compound & space group & case & functional & result \\
\hline
LaFeO3 & Imma & - & HSE06 & calculated direct band gap 3.68 eV \\
ZnAu3Ag4 & Immm & - & r2SCAN & ρ × λ (worst axis) 10.6 ×10⁻¹⁶ Ω m² \\
NiIr3 & P-6m2 & 193Ir Mössbauer spectrum & r2SCAN & average isomer shift relative to Ir metal 0.18 mm/s \\
ZnFeMg & Imma & - & r2SCAN & average Mg Bader charge 1.54 e; average Fe Bader charge -0.70 e; average Zn Bader charge -0.83 e \\
In2CuMg6 & P-62m & - & r2SCAN & ρ × λ (worst axis) 15.8 ×10⁻¹⁶ Ω m² \\
Ga2Sc5As2 & Cmce & - & r2SCAN & bare plasma frequency ωpl 1.40 eV; r.m.s. Fermi speed 1.68 ×10⁵ m/s; ρ·λ 47.1 ×10⁻¹⁶ Ω m²; lowest plasma frequency ωp 1.21 eV; ħω_p (max) 1.51 eV; resistivity scaling figure of merit ρλ for the best axis 39.8 ×10⁻¹⁶ Ω m² \\
NaPuWO8Se & I-4 & - & r²SCAN+U & mean atoms-in-molecules (AIM) basin volume for Na 8.6 Å^3; mean atoms-in-molecules (AIM) basin volume for Pu 17.7 Å^3; mean atoms-in-molecules (AIM) basin volume for W 10.1 Å^3; mean atoms-in-molecules (AIM) basin volume for Se 7.4 Å^3; mean atoms-in-molecules (AIM) basin volume for O 14.4 Å^3 \\
C17H38N4O3 & P1 & - & r²SCAN+rVV10 & ∂Eg/∂p 480 meV/GPa; calculated V(dE_g/dV) -3.59 eV; calculated volume deformation potential of the minimum direct band gap -2.29 eV; bulk modulus 7.5 GPa \\
SnNi4Y & Cmmm & - & r2SCAN & occupation n_5p per Sn atom 3.1; occupied Sn 5p band centre relative to EF -3.92 eV \\
TiTaSbO6 & P-31c & - & r2SCAN & occupation n_3d per Ti atom 1.9; centre of gravity of the occupied Ti 3d states with respect to the top of the valence band -5.17 eV; occupation n_5d per Ta atom 2.3; centre of gravity of the occupied Ta 5d states with respect to the top of the valence band -5.75 eV; occupation n_5s per Sb atom 1.8; centre of gravity of the occupied Sb 5s states with respect to the top of the valence band -7.16 eV \\
IrBa6F & R-3 & - & r2SCAN & first-neighbor distance r(Ba–Ir) 3.05 angstrom; first-neighbor distance r(Ba–F) 3.07 angstrom \\
Cu2Rh7Y3 & R-3m & - & r2SCAN & ΔHf -0.58 eV atom⁻¹ \\
Ga6Ag5Mg & C2/m & - & r2SCAN & zz component of the Mg electric-field-gradient tensor in its principal axis system -0.70 ×10²¹ V/m²; (Vxx − Vyy)/Vzz at the Mg site 0.38; absolute value of the nuclear quadrupole coupling constant of magnesium 3.39 MHz; highest zero-field quadrupole resonance frequency of the Mg nuclei 0.991 MHz \\
Ga3AsTe2Se & Cm & - & r²SCAN+rVV10 & G 27.3 GPa; Young's modulus 67.4 GPa; transverse contraction ratio 0.24; crystallographic density Dx 5.41 g/cm³; bulk modulus 41.8 GPa; universal elastic anisotropy (AU) 0.79 \\
Y2ScMg & Cmmm & - & r2SCAN & ΔHf 0.03 eV atom⁻¹ \\
AgYSrBr6 & P-31c & - & r2SCAN & r2SCAN gap without SOC 3.81 eV \\